DFT results

a-In–Ga–Zn–O with cation ratio In:Ga:Zn = 2:1:1, O atom (neighbours Ga at 1.90 Å (which has 4 O), In at 2.11 Å (5 O), In at 2.21 Å (6 O), Zn at 2.25 Å (5 O); 3.72 Å from the defect) at an O vacancy (charge 0; the missing O was bonded to 2 In, 1 Ga and 1 Zn; nearest metals Ga at 2.2 Å, Zn at 2.2 Å, In at 2.3 Å, In at 2.6 Å and In at 3.0 Å) | HSE06 ΔSCF on r²SCAN geometries (remark: not checked against measurements; a learned potential made the glass; includes a lasting rearrangement of the glass) | XPS chemical shift ΔEb of the O 1s level relative to its mean in the defect-free film 0.71 eV
argutite (GeO2), mercury substitutional on germanium, charge -2, atom: O with 2 Ge at 1.79 to 1.80 Å and 1 Hg at 2.19 Å, 2.2 Å from the defect | PBEsol ΔSCF on r²SCAN geometries (remark: such values missed their lab check) | O 1s binding energy shift with respect to the pristine bulk -1.70 eV
Al2O3 film on the Ge(001) substrate, O atom (bonded to 2 Al at 1.80 to 1.96 Å and 1 Ge at 1.89 Å; 2.1 Å from the defect's centre; 1.8 Å into the amorphous Al2O3 from the interface) at a Ge dangling bond (backed by three Ge) with added F (charge 0; 0.4 Å into the amorphous Al2O3 from the interface) in a stack | HSE06 ΔSCF (remark: atoms' shifts narrowly missed their lab check; one small model of the interface; the defect has rebonded away from its first site) | O 1s core-level shift relative to the same atom in the defect-free structure 0.15 eV
Si(100)-(2×1), with one F on each dimer atom, O atom (bonded to 2 Si of the surface; one of 2 alike) of reacted RuO4 (split into O2Ru (on Si) and 2 × O (on Si)), coverage 0.85 per nm² | PBEsol ΔSCF on r²SCAN+rVV10 geometries (remark: not checked against measurements; other products may be lower) | O 1s XPS chemical shift referenced to the O atom bonded to Ru in the free RuO4 molecule -1.66 eV
fluorinated monoclinic HfO2(-111) with a surface F density of 18.3 × 10¹⁴ cm⁻², O atom (bonded to C and Si; one of 2 alike) of intact adsorbed Si(OEt)4, adsorbed at an areal density of 0.76/nm² | r²SCAN ΔSCF on r²SCAN+rVV10 geometries (remark: not checked against measurements; the surface is metastable, as it has a lower form; a bond of the surface opens) | O 1s core-level shift (CLS) referenced to O bonded to C and Si in gas-phase tetraethoxysilane 1.62 eV | initial-state part of the O 1s shift (relative to O bonded to C and Si in gaseous Si(OEt)4) 2.43 eV | final-state (screening) part of the O 1s shift (relative to O bonded to C and Si in gaseous Si(OEt)4) -0.81 eV
In-Zn-O in the amorphous phase (In:Zn at. ratio 1:2), O atom (neighbours Zn at 1.98 Å (which has 4 O), In at 2.12 Å (5 O), In at 2.21 Å (4 O); 3.75 Å from the defect) at an O vacancy holding one H (charge -1; as H on metal; the missing O was bonded to 3 In and 1 Zn; nearest metals In at 2.2 Å, In at 2.2 Å, Zn at 2.3 Å, In at 2.3 Å and In at 3.1 Å) | r²SCAN ΔSCF (remark: not checked against measurements; a learned potential made the glass; it may ionize in a larger cell; metals trap two of the electrons, and in HSE06 such forms are almost never as stable as charge +1; without the cell's charged background, about 0.2 eV higher per unit of positive charge) | XPS chemical shift ΔEb of the O 1s level relative to its mean in the defect-free film -0.98 eV
GeO2 film on the Ge(110) substrate, O atom (bonded to 2 Ge at 1.74 to 1.77 Å with an angle of 132°; 3.3 Å from the defect's centre; 0.6 Å into the amorphous GeO2 from the interface) at a Ge dangling bond (backed by three Ge) (charge 0; spin moment 1 μB; 0.9 Å into the Ge from the interface) in a stack | HSE06 ΔSCF (remark: atoms' shifts narrowly missed their lab check; one small model of the interface; the mean of any spin-split line) | O 1s core-level shift relative to the same atom in the defect-free structure -0.04 eV
In-Ga-O in the amorphous phase (In:Ga at. ratio 1:2), O atom (neighbours Ga at 1.82 Å (which has 3 O), Ga at 1.89 Å (5 O), In at 2.10 Å (6 O); 2.7 Å from the defect) at an O vacancy (charge 0; the missing O was bonded to 3 Ga; nearest metals Ga at 1.4 Å, Ga at 1.6 Å, Ga at 2.3 Å, In at 3.2 Å and In at 3.7 Å) | r²SCAN ΔSCF (remark: not checked against measurements; a learned potential made the glass; includes a lasting rearrangement of the glass) | XPS chemical shift ΔEb of the O 1s level relative to its mean in the defect-free film -0.88 eV
bare W(110), O atom (bonded to S, and to W of the surface) of intact adsorbed MeSO3H, coverage 0.88 per nm² | PBEsol ΔSCF on r²SCAN+rVV10 geometries (remark: not checked against measurements; at best metastable, as a reacted form is lower) | core-level O 1s binding-energy shift (relative to O bonded to S in gaseous MeSO3H, 1.43 Å from its heavy neighbour, after adding the adsorbate-free surface's work function) -0.97 eV
adsorbate-free Ir(111), O atom (bonded to W, and to Ir of the surface) of intact adsorbed WOCl4, adsorbed at an areal density of 0.98/nm² | PBEsol ΔSCF on r²SCAN+rVV10 geometries (remark: not checked against measurements; partly dissociated, with a bond stretched by over 18%; at best metastable, as a reacted form is lower) | O 1s binding energy shift relative to O bonded to W in gas-phase WOCl4 (work function of the adsorbate-free surface added) -2.76 eV
α-Al2O3 (0001) (hydroxylated, bridging OH: 15.3 nm⁻²), O atom (in a molecule with no bond to the surface; bonded to H and P; donating an H bond to O; one of 2 alike) of intact adsorbed BuPO3H2, adsorbed at an areal density of 0.73/nm² | PBEsol ΔSCF on r²SCAN+rVV10 geometries (remark: not checked against measurements) | core-level O 1s binding-energy shift (relative to O bonded to H and P in gaseous BuPO3H2) -2.74 eV
In-Zn-O in the amorphous phase (In:Zn at. ratio 1:3), O atom (neighbours Zn at 2.01 Å (which has 4 O), Zn at 2.05 Å (4 O), Zn at 2.06 Å (4 O), In at 2.18 Å (5 O)), defect-free quenched configuration #5 | r²SCAN ΔSCF (remark: not checked against measurements; a learned potential made the glass) | XPS chemical shift ΔEb of the O 1s level relative to its mean in the defect-free film 0.12 eV
Al2O3/4H-SiC(0001), O atom (bonded to 1 Si at 1.72 Å and 2 Al at 1.87 to 1.96 Å; 2.3 Å from the defect's centre; 0.9 Å into the amorphous Al2O3 from the interface at the Si face (0001) of 4H-SiC) at an O vacancy (charge 0; 2.9 Å into the amorphous Al2O3 from the interface at the Si face (0001) of 4H-SiC) in a stack | PBEsol ΔSCF on HSE06 geometries (remark: atoms' shifts narrowly missed their lab check; one small model of the interface) | O 1s chemical shift from the average binding energy in the bulk-like region of the amorphous Al2O3 in the absence of the defect -0.10 eV | initial-state contribution to the O 1s core-level shift relative to the mean line position inside defect-free amorphous Al2O3 0.53 eV | core-hole relaxation contribution to the O 1s chemical shift vs. the defect-free a-Al2O3 interior average -0.63 eV
bare Ru(0001), O atom (bonded to C and Ru; O-C 1.25 Å, O-Ru 2.11 Å) of intact adsorbed Ru(acac)3, coverage 0.63 per nm² | PBEsol ΔSCF on r²SCAN+rVV10 geometries (remark: not checked against measurements; partly dissociated, with a bond stretched by over 18%) | shift in O 1s core ionisation energy (binding energy plus adsorbate-free surface work function) relative to oxygen attached to 2 H in H2O gas -3.67 eV
amorphous Ga-Zn oxide (Ga:Zn = 2:1), O atom (neighbours Ga at 1.92 Å (which has 4 O), Zn at 1.95 Å (3 O), Zn at 2.00 Å (4 O), Ga at 2.12 Å (5 O); 2.38 Å from the defect) at an O vacancy holding two H (charge 0; as two H on metals; the missing O was bonded to 2 Ga and 1 Zn; nearest metals Ga at 2.0 Å, Zn at 2.0 Å, Ga at 2.3 Å, Ga at 3.2 Å and Ga at 3.2 Å) | HSE06 ΔSCF on r²SCAN geometries (remark: not checked against measurements; a learned potential made the glass) | XPS chemical shift ΔEb of the O 1s level relative to its mean in the defect-free film 0.49 eV
F-covered anatase TiO2(101) surface with 5.2 nm⁻² terminal and 5.2 nm⁻² bridging F, O atom (bonded to H and C; donating an H bond to F) of intact adsorbed acetic acid, adsorbed at an areal density of 0.86/nm² | HSE06 ΔSCF on r²SCAN+rVV10 geometries (remark: not checked against measurements) | change in oxygen 1s binding energy from that of oxygen bonded to hydrogen and carbon in AcOH vapor 0.59 eV
In-Ga-O in the amorphous phase (In:Ga at. ratio 3:1), O atom (neighbours In at 2.12 Å (which has 5 O), In at 2.12 Å (6 O), In at 2.18 Å (5 O); 2.54 Å from the defect) at an O vacancy holding one H (charge +1; as H on metal; the missing O was bonded to 3 In and 1 Ga; nearest metals Ga at 2.0 Å, In at 2.1 Å, In at 2.2 Å, In at 2.4 Å and In at 3.6 Å) | HSE06 ΔSCF on r²SCAN geometries (remark: not checked against measurements; a learned potential made the glass; without the cell's charged background, about 0.2 eV higher per unit of positive charge) | XPS chemical shift ΔEb of the O 1s level relative to its mean in the defect-free film -0.20 eV
In-Ga-O in the amorphous phase (In:Ga at. ratio 2:1), O atom (neighbours Ga at 1.84 Å (which has 4 O), Ga at 1.92 Å (4 O), In at 2.18 Å (5 O); 3.68 Å from the defect) at an O vacancy holding one H (charge +1; as H on metal; the missing O was bonded to 1 In and 2 Ga; nearest metals In at 1.6 Å, Ga at 1.9 Å, Ga at 3.2 Å, In at 3.2 Å and Ga at 3.3 Å) | LAK ΔSCF on r²SCAN geometries (remark: not checked against measurements; a learned potential made the glass; includes a lasting rearrangement of the glass; without the cell's charged background, about 0.2 eV higher per unit of positive charge) | XPS chemical shift ΔEb of the O 1s level relative to its mean in the defect-free film 0.49 eV
Ga-Zn-O in the amorphous phase (Ga:Zn at. ratio 5:1), O atom (neighbours Ga at 1.86 Å (which has 4 O), Ga at 1.89 Å (4 O), Ga at 1.98 Å (4 O); 1.81 Å from the defect) at an O vacancy (charge +2; the missing O was bonded to 3 Ga; nearest metals Ga at 1.8 Å, Ga at 2.4 Å, Ga at 2.6 Å, Ga at 2.9 Å and Ga at 3.3 Å) | r²SCAN ΔSCF (remark: not checked against measurements; a learned potential made the glass; includes a lasting rearrangement of the glass; without the cell's charged background, about 0.2 eV higher per unit of positive charge) | XPS chemical shift ΔEb of the O 1s level relative to its mean in the defect-free film 0.63 eV
fluorite CaF2, lanthanum substitutional on calcium complexed with an oxygen substitutional on fluorine, charge 0, atom: O with 1 La at 2.17 Å, 3 Ca at 2.31 Å and 3 F at 2.81 to 2.82 Å, part of the defect | HSE06 ΔSCF on r²SCAN geometries (remark: such values missed their lab check) | O 1s binding energy minus that of oxygen substituting for fluorine in charge state -1 1.42 eV
In-Ga-O in the amorphous phase (In:Ga at. ratio 1:1), O atom (neighbours In at 2.09 Å (which has 6 O), In at 2.18 Å (5 O), In at 2.23 Å (6 O); 3.17 Å from the defect) at an O vacancy holding one H (charge -1; as H on metal; the missing O was bonded to 2 In and 1 Ga; nearest metals Ga at 1.9 Å, In at 2.3 Å, In at 2.5 Å, In at 3.6 Å and Ga at 3.7 Å) | HSE06 ΔSCF on r²SCAN geometries (remark: not checked against measurements; a learned potential made the glass; it may ionize in a larger cell; metals trap two of the electrons, and in HSE06 such forms are almost never as stable as charge +1; without the cell's charged background, about 0.2 eV higher per unit of positive charge) | XPS chemical shift ΔEb of the O 1s level relative to its mean in the defect-free film -1.39 eV
amorphous HfO2 on an amorphous InGaZn4O7 substrate, O atom (bonded to 1 Ga at 1.95 Å, 1 Zn at 2.09 Å and 2 Hf at 2.24 to 2.27 Å; 2.8 Å from the defect's centre; 0.3 Å into the amorphous HfO2 from the interface) at a Zn vacancy with added H (charge +2; spin moment 1 μB; 2.5 Å into the amorphous InGaZn4O7 from the interface) in a stack | r²SCAN ΔSCF on HSE06 geometries (remark: atoms' shifts narrowly missed their lab check; one small model of the interface; the mean of any spin-split line; includes a wider rearrangement of the stack; atoms move off their sites; the passivant doesn't stay bonded at the defect) | O 1s chemical shift from the average binding energy in the bulk-like region of the amorphous HfO2 in the absence of the defect 0.55 eV
alpha-quartz O2Si, iridium interstitial, charge +3, atom: O with 2 Si at 1.71 to 1.72 Å and 1 Ir at 2.14 Å, 2.1 Å from the defect | HSE06 ΔSCF on r²SCAN geometries (remark: such values missed their lab check) | O 1s binding energy shift with respect to the pristine bulk 3.89 eV
m-HfO2(001) on a-SiO2, O atom (bonded to 1 H at 0.98 Å, 1 Si at 1.67 Å and 1 Hf at 2.39 Å; bonded to the added H; 0.8 Å into the amorphous SiO2 from the interface) at interstitial H (charge +1; 1.7 Å into the amorphous SiO2 from the interface) in a stack | r²SCAN ΔSCF on HSE06 geometries (remark: atoms' shifts narrowly missed their lab check; one small model of the interface; includes this model's interface dipole) | shift in the oxygen 1s binding energy from its average in the interior of the monoclinic HfO2 in the structure without the defect 3.42 eV
Si0.5Ge0.5(100)-p(2×2) (clean, asymmetric-dimer model), O atom (bonded to O, and to Si of the surface) of intact adsorbed O3, adsorbed at an areal density of 0.82/nm² | HSE06 ΔSCF on r²SCAN+rVV10 geometries (remark: not checked against measurements; one random arrangement of the alloy; at best metastable, as a reacted form is lower; less sure, as electrons probably drifted into a level that the hole pulls down) | O 1s binding energy minus that of O bonded to O in gaseous O3 -5.59 eV
o-Hf0.5Zr0.5O2(100) on a-SiO2, O atom (bonded to 1 Si at 1.58 Å and 1 Hf at 2.06 Å with an angle of 98°; 5.4 Å from the defect's centre; 0.6 Å into the amorphous SiO2 from the interface) at an O vacancy with added H (charge -1; 0.3 Å into the amorphous SiO2 from the interface) in a stack | HSE06 ΔSCF (remark: atoms' shifts narrowly missed their lab check; one small model of the interface; the alloy is an ordered stand-in; atoms move off their sites) | O 1s core-level shift relative to the same atom in the defect-free structure -0.19 eV
ZrSiO4 (I41/amd), vacancy of Si next to interstitial H, charge -3, atom: O with 2 Zr at 1.92 to 2.04 Å, 1.7 Å from the defect | PBEsol ΔSCF on r²SCAN geometries (remark: such values missed their lab check) | O 1s binding energy shift with respect to the pristine bulk -2.82 eV
In-Zn-O in the amorphous phase (In:Zn at. ratio 5:1), O atom (of a hydroxyl; neighbours In at 2.10 Å (which has 5 O), In at 2.23 Å (5 O), In at 2.36 Å (6 O); H at 1.018 Å; 1.02 Å from the defect) at an O vacancy holding two H (charge +2; as one H on metal and a hydroxyl; the missing O was bonded to 2 In and 1 Zn; nearest metals Zn at 1.9 Å, In at 2.3 Å, In at 2.5 Å, Zn at 2.7 Å and In at 3.4 Å) | LAK ΔSCF on r²SCAN geometries (remark: a learned potential made the glass; without the cell's charged background, about 0.2 eV higher per unit of positive charge) | XPS chemical shift ΔEb of the O 1s level relative to its mean in the defect-free film 1.35 eV
Mo(110)/a-Al2O3/Mo(110) stack with 6.2 extra O atoms per nm², O atom (bonded to 4 Al at 1.79 to 2.27 Å; 3.5 Å from the defect's centre; 3.5 Å into the amorphous Al2O3 from the electrode's outer plane) at N on O's site (1.0 Å outside the electrode's outer plane) in a stack | PBEsol ΔSCF on r²SCAN geometries (remark: atoms' shifts narrowly missed their lab check; one small model of the interface; the stack has a lower, rebuilt form; includes a wider rearrangement of the stack; atoms move off their sites; the shift's zero is unsure by a few tenths of an eV) | shift in the oxygen 1s core-electron binding energy from its mean between 3 and 5.5 Å from the metal in defect-free amorphous Al2O3 0.07 eV | O 1s core-level shift in the initial-state approximation, referenced to the average over sites 3–5.5 Å from the metal in defect-free a-Al2O3 0.19 eV | final-state relaxation contribution to the O 1s BE shift relative to the average for atoms 3 to 5.5 Å from the metal in pristine amorphous Al2O3 -0.12 eV
amorphous Al2O3 on an amorphous InGa3Zn2O8 substrate, O atom (bonded to 3 Al at 1.77 to 1.87 Å; 2.4 Å from the defect's centre; 5.3 Å into the amorphous Al2O3 from the other interface) at an O vacancy (charge 0; 5.2 Å into the amorphous Al2O3 from the interface) in a stack | PBEsol ΔSCF on HSE06 geometries (remark: atoms' shifts narrowly missed their lab check; one small model of the interface) | O 1s core-level shift relative to the same atom in the defect-free structure -0.02 eV | initial-state term of ΔEB(O 1s) relative to the same atom in the defect-free model 0.35 eV | final-state contribution to the O 1s core-level shift relative to the same atom without the defect -0.37 eV
film of HfO2 on SiO2-covered Si(001), O atom (bonded to 3 Hf at 1.98 to 2.20 Å; 2.8 Å from the defect's centre; 4.6 Å into the amorphous HfO2 from the SiO2/HfO2 interface nearest the channel's upper face) at an O vacancy (charge 0; 3.5 Å into the amorphous HfO2 from the SiO2/HfO2 interface nearest the channel's upper face) in a stack | r²SCAN ΔSCF on HSE06 geometries (remark: atoms' shifts narrowly missed their lab check; one small model of the interface; includes this model's interface dipole) | O 1s core-level shift (CLS) referenced to the mean binding energy within the a-SiO2 on the channel's upper side in the absence of the defect -2.03 eV
a-In–Ga–Zn–O with cation ratio In:Ga:Zn = 2:1:3, hydroxyl's O at interstitial H (charge +1) | r²SCAN ΔSCF (remark: a learned potential made the glass; without the cell's charged background, about 0.2 eV higher per unit of positive charge; some sites include a lasting rearrangement of the glass) | site-averaged oxygen 1s core-electron binding energy shift (ΔCEBE) for the 5 sites bonded to 1 indium and 2 zinc atoms, relative to the oxygen mean in the defect-free film 1.26 eV | O 1s ⟨ΔEb⟩ over the 5 sites with bonds to 3 Zn (zero at the mean O binding energy of the film without defects) 1.61 eV